When the gas-phase dissociative ionization e⁻ + GaMe(PH3) → Ga(PH3) + CH3⁺ + 2 e⁻ is calculated with r²SCAN-D4//ωB97X-D3(BJ) (remark: not checked against measurements), the thermodynamic threshold (T = 0 K) is 12.42 eV.
We ran PBE0-D3(BJ)//ωB97X-D3(BJ) on the gas-phase dissociative ionization e⁻ + GaOI → GaO + I⁺ + 2 e⁻ (remark: not checked against measurements) and found that its thermodynamic threshold (T = 0 K) is 12.89 eV.
When dissociative electron attachment to gas-phase CoI(CO) yielding I⁻ and Co(CO) is calculated with ωB97M-V//ωB97X-D3(BJ) (remark: not checked against measurements; spin-contaminated), the thermodynamic threshold (T = 0 K) is 0.55 eV.
We ran r²SCAN-D4//ωB97X-D3(BJ) on the gas-phase dissociative ionization e⁻ + SbH2(NEtMe) → SbH2 + NEtMe⁺ (rearranged) + 2 e⁻ (remark: not checked against measurements) and found that its thermodynamic threshold (T = 0 K) is 7.13 eV.
When the gas-phase dissociative electron attachment e⁻ + SiMe2(OEt) → SiMe2 + OEt⁻ is calculated with B2GP-PLYP-D3(BJ)//ωB97X-D3(BJ) (remark: not checked against measurements), the thermodynamic threshold (T = 0 K) is 2.22 eV.
When the gas-phase ion-pair formation e⁻ + GaMe2(SiMe3) → GaMe2⁺ + SiMe3⁻ + e⁻ is calculated with B2GP-PLYP-D3(BJ)//ωB97X-D3(BJ) (remark: not checked against measurements), the thermodynamic threshold (T = 0 K) is 8.05 eV.
When the gas-phase dissociative ionization e⁻ + SiEtF2 → SiEtF + F⁺ + 2 e⁻ is calculated with r²SCAN-D4//ωB97X-D3(BJ) (remark: not checked against measurements), the thermodynamic threshold (T = 0 K) is 23.01 eV.
When the gas-phase ion-pair formation e⁻ + SeMe(iPr) → SeMe⁻ + iPr⁺ + e⁻ is calculated with ωB97M-V//ωB97X-D3(BJ) (remark: not checked against measurements), the thermodynamic threshold (T = 0 K) is 8.05 eV.
We ran PBE0-D3(BJ)//ωB97X-D3(BJ) on the gas-phase dissociative ionization e⁻ + AuMe(N2) → Au(N2) + CH3⁺ + 2 e⁻ (remark: not checked against measurements; a ligand is only loosely held, with no true bond) and found that its thermodynamic threshold (T = 0 K) is 13.19 eV.
We ran B2GP-PLYP-D3(BJ)//ωB97X-D3(BJ) on the gas-phase dissociative electron attachment e⁻ + B(O)Me → BO⁻ + CH3 (remark: not checked against measurements) and found that its thermodynamic threshold (T = 0 K) is 2.39 eV.
When electron attachment to an isolated HC₃N molecule with dissociation into neutral C₂H and the CN⁻ anion (parent molecule: cyanoacetylene) is calculated with r²SCAN-D4//ωB97X-D3(BJ) (remark: not checked against measurements), the thermodynamic threshold (T = 0 K) is 2.79 eV.
When the gas-phase dissociative ionization e⁻ + SiF(OEt) → Si(OEt) + F⁺ + 2 e⁻ is calculated with r²SCAN-D4//ωB97X-D3(BJ) (remark: not checked against measurements), the thermodynamic threshold (T = 0 K) is 23.92 eV.
We ran ωB97M-V//ωB97X-D3(BJ) on the gas-phase dissociative ionization e⁻ + PtCl2(CO)2 → PtCl(CO)2⁺ + Cl + 2 e⁻ (remark: not checked against measurements) and found that its thermodynamic threshold (T = 0 K) is 11.75 eV.
We ran r²SCAN-D4//ωB97X-D3(BJ) on the gas-phase dissociative ionization e⁻ + MeNH2 → NHMe⁺ (rearranged) + H + 2 e⁻ (parent molecule: methylamine) and found that its thermodynamic threshold (T = 0 K) is 10.16 eV.
We ran CCSD(T)//ωB97X-D3(BJ) on the gas-phase dissociative electron attachment e⁻ + GaMe(vinyl) → Ga(vinyl) + CH3⁻ (remark: not checked against measurements) and found that its thermodynamic threshold (T = 0 K) is 1.30 eV.
We ran PBE0-D3(BJ)//ωB97X-D3(BJ) on the gas-phase ion-pair formation e⁻ + Ge(CH2Ph)Cl3 → Ge(CH2Ph)Cl2⁺ + Cl⁻ + e⁻ (remark: not checked against measurements) and found that its thermodynamic threshold (T = 0 K) is 7.68 eV.